DFT results

Within r2SCAN ΔSCF, S on a lattice site adjacent to S on a lattice site in cubic diamond (C) (charge +2, atom: S with 3 C at 1.67 to 1.68 Å and 1 S at 2.22 Å, part of the defect) (remark: such values missed their lab check, which had only other elements; one k-point can split like atoms by about 0.3 eV) is found to have a core-level S 2p binding-energy shift (relative to S on C's site at charge +2) of -2.44 eV, an initial-state part of the S 2p shift (relative to S on C's site at charge +2) of -2.39 eV and a final-state (screening) part of the S 2p shift (relative to S on C's site at charge +2) of -0.05 eV.